First-principles data

Sr2RuZnO6 in I4/m | DFT (r2SCAN) | elastic stiffness constant C13: 126.1 GPa | elastic stiffness constant C33: 211.8 GPa | elastic stiffness constant C44: 33.25 GPa | maximum spin magnetic moment on a single atom: 1.208 Bohr magnetons | Poisson's ratio (Voigt–Reuss–Hill average): 0.364 | longitudinal wave velocity of the polycrystalline aggregate: 5.927 km/s
ordered In0.25Ga0.5Al0.25As in I-4, no. 82 | DFT (r2SCAN) | elastic stiffness constant C13: 50.67 GPa | elastic stiffness constant C33: 106.7 GPa | elastic stiffness constant C44: 53.27 GPa | Poisson's ratio (Voigt–Reuss–Hill average): 0.251 | hardness (Vickers, empirical estimate): 6.273 GPa | longitudinal wave velocity of the polycrystalline aggregate: 4.999 km/s
Mg2GeS4 in P-3m1, no. 164, in the unit cell of Mg2SiS4 | DFT (PBEsol) | elastic stiffness constant C13: 39.03 GPa | elastic stiffness constant C33: 151.8 GPa | elastic stiffness constant C44: 29.21 GPa | Poisson's ratio (Voigt–Reuss–Hill average): 0.303 | longitudinal wave velocity of the polycrystalline aggregate: 5.755 km/s | polycrystalline shear wave velocity: 3.060 km/s
UAsSe in I4/mmm, no. 139 | DFT (PBEsol) | elastic stiffness constant C13: 53.51 GPa | elastic stiffness constant C33: 145.9 GPa | elastic stiffness constant C44: 52.66 GPa | maximum spin magnetic moment on a single atom: 1.897 Bohr magnetons | Poisson's ratio (Voigt–Reuss–Hill average): 0.265 | longitudinal wave velocity of the polycrystalline aggregate: 4.015 km/s [experiment: UAsSe (ZrSiS type, P4/nmm): ordered moment 1.5 μB (for U)]
NiAs-type nickel monoselenide | DFT (r2SCAN) | elastic stiffness constant C13: 91.81 GPa | elastic stiffness constant C33: 172.2 GPa | elastic stiffness constant C44: 17.10 GPa | Poisson's ratio (Voigt–Reuss–Hill average): 0.410 | longitudinal wave velocity of the polycrystalline aggregate: 4.575 km/s | polycrystalline shear wave velocity: 1.787 km/s
Hf2Co2Pt in P4/mbm | DFT (PBEsol) | elastic stiffness constant C13: 177.1 GPa | elastic stiffness constant C33: 206.6 GPa | elastic stiffness constant C44: 84.26 GPa | maximum spin magnetic moment on a single atom: 0.319 Bohr magnetons | Poisson's ratio (Voigt–Reuss–Hill average): 0.371 | longitudinal wave velocity of the polycrystalline aggregate: 4.254 km/s
TiV4SSe9 in P3m1, no. 156 | r²SCAN+rVV10 (remark: doubtful) | elastic stiffness constant C13: 16.90 GPa | elastic stiffness constant C33: 37.09 GPa
Al6NAs5 in R3 | DFT (PBEsol) | elastic stiffness constant C13: 41.11 GPa | elastic stiffness constant C33: 166.9 GPa | elastic stiffness constant C44: 34.28 GPa | Poisson's ratio (Voigt–Reuss–Hill average): 0.279 | hardness (Vickers, empirical estimate): 6.404 GPa | longitudinal wave velocity of the polycrystalline aggregate: 6.042 km/s
ordered AlTe0.5Se0.5 in P63mc, no. 186 | rev-vdW-DF2 | elastic stiffness constant C13: 9.07 GPa | elastic stiffness constant C33: 33.05 GPa | elastic stiffness constant C44: 7.86 GPa | Poisson's ratio (Voigt–Reuss–Hill average): 0.252
Co3Ir4V in I4/mmm, no. 139 | DFT (r2SCAN) (remark: doubtful) | elastic stiffness constant C13: 142.9 GPa | elastic stiffness constant C33: 273.4 GPa | elastic stiffness constant C44: 193.8 GPa | maximum spin magnetic moment on a single atom: 2.066 Bohr magnetons | Poisson's ratio (Voigt–Reuss–Hill average): 0.217 | longitudinal wave velocity of the polycrystalline aggregate: 5.024 km/s
Zn3Ta in P-6m2, no. 187 | DFT (r2SCAN) | elastic stiffness constant C13: 71.70 GPa | elastic stiffness constant C33: 222.3 GPa | elastic stiffness constant C44: 65.96 GPa | Poisson's ratio (Voigt–Reuss–Hill average): 0.339 | longitudinal wave velocity of the polycrystalline aggregate: 4.180 km/s | polycrystalline shear wave velocity: 2.063 km/s
Pd9Co2Mn in P4/mmm, no. 123, in the unit cell of MnCo2Ni9 | DFT (r2SCAN) | elastic stiffness constant C13: 568.3 GPa | elastic stiffness constant C33: 767.1 GPa | elastic stiffness constant C44: 283.4 GPa | maximum spin magnetic moment on a single atom: 3.702 Bohr magnetons | Poisson's ratio (Voigt–Reuss–Hill average): 0.368 | longitudinal wave velocity of the polycrystalline aggregate: 7.825 km/s
Na2CdGeO4 in I-4 | DFT (PBEsol) | elastic stiffness constant C13: 62.51 GPa | elastic stiffness constant C33: 68.60 GPa | elastic stiffness constant C44: 39.74 GPa | Poisson's ratio (Voigt–Reuss–Hill average): 0.357 | longitudinal wave velocity of the polycrystalline aggregate: 4.784 km/s | polycrystalline shear wave velocity: 2.258 km/s
chalcopyrite-type CuPN2 | DFT (PBEsol) | elastic stiffness constant C13: 181.6 GPa | elastic stiffness constant C33: 355.3 GPa | elastic stiffness constant C44: 127.9 GPa | Poisson's ratio (Voigt–Reuss–Hill average): 0.300 | longitudinal wave velocity of the polycrystalline aggregate: 8.241 km/s | polycrystalline shear wave velocity: 4.408 km/s
MnCu2GeSe4 in I-42m, no. 121 | DFT (PBEsol) | elastic stiffness constant C13: 55.66 GPa | elastic stiffness constant C33: 84.39 GPa | elastic stiffness constant C44: 29.51 GPa | maximum spin magnetic moment on a single atom: 4.037 Bohr magnetons | Poisson's ratio (Voigt–Reuss–Hill average): 0.351 | longitudinal wave velocity of the polycrystalline aggregate: 4.188 km/s
Ca6SO2I6 in P-31m | r²SCAN+D3(BJ) | elastic stiffness constant C13: 8.64 GPa | elastic stiffness constant C33: 34.15 GPa | elastic stiffness constant C44: 6.81 GPa | Poisson's ratio (Voigt–Reuss–Hill average): 0.327